With r²SCAN, we obtain for CuRuLa2C in P4/mmm, no. 123 an E_form of -0.24 eV/atom. Calculations on WCu4 in I4/mmm with PBEsol yield an E_form of 0.15 eV/atom. With PBEsol, we obtain for TaSnZrSe4Te2 in Cm, no. 8 an E_form of -0.68 eV/atom. With BEEF-vdW, we obtain for Hf2Se4I3Br in P1, no. 1 an E_form of -1.00 eV/atom. With SevenNet-l3i5 (machine-learned potential), we obtain for In2PtAg in P4/mmm (remark: doubtful: it relaxed to a cell whose proportions differ from the given one's by over 8%) an E_form of -0.20 eV/atom. Calculations on CuNaFrPo2 in I-4m2, no. 119 with PBEsol yield an E_form of -0.31 eV/atom. With OFR2, we obtain for CuV in Pm-3m, no. 221 an E_form of 0.28 eV/atom. With OFR2, we obtain for Al2Au2Se3Te in C2, no. 5 an E_form of -0.45 eV/atom.